Q: What does PW91 give for PbGeCSi (P3m1) (-3.6% biaxial strain in the (0001) plane, other dimensions held) (remark: doubtful: it includes the strain energy of another functional's geometry)?
A: The total energy per atom referenced to zero strain is 67.81 meV/atom.

Task: estimate the DFT (PBE) result for Na2AlBZrO6 (R3m, No. 160).
Answer: heat of formation -2.47 eV per atom

Task: estimate the r2SCAN+rVV10 result for black As (under an applied pressure of 2 GPa) (remark: doubtful: it relaxed to a cell whose proportions differ from the given one's by over 8%).
Answer: density of states N(E) averaged over approximately E_F ± 0.2 eV 0.025 states/eV per atom

Task: estimate the PET-OMat-S (machine-learned potential) result for the Ga-Pb compound Ga3Pb (Pm-3m, No. 221).
Answer: cell volume per atom 22.9 Å3/atom

Task: estimate the DFT (PBE) result for an isolated sheet of GeSb2SeTe3 (uniaxial ε = +2% along the shortest lattice translation).
Answer: orientationally averaged effective hole mass (harmonic average) 0.587 m0, total energy per atom referenced to zero strain 1.954 meV/atom and uniaxial stress as force per unit width (positive for tension) 1.443 N/m

Q: What does DFT (PBEsol) give for alpha-Ta2C (P-3m1) (-0.5% biaxial strain in the (0001) plane)?
A: The perpendicular strain ε_⊥ along the (0001) normal is 0.293 %.

Task: estimate the DFT (PBEsol) result for SnGeTe2 (P4/mmm) (+2% biaxial strain in the (100) plane).
Answer: cell volume per atom 29.3 Å3/atom

Q: What does MACE-MPA-0 (machine-learned potential) give for the La-Ag-Pb compound La5AgPb3 (P6_3/mcm, No. 193) (under biaxial strain of +2.4% in the (10-10) plane, other dimensions fixed)?
A: The total energy per atom referenced to zero strain is 8.698 meV/atom and the mean in-plane stress (negative in compression) is 1.653 GPa.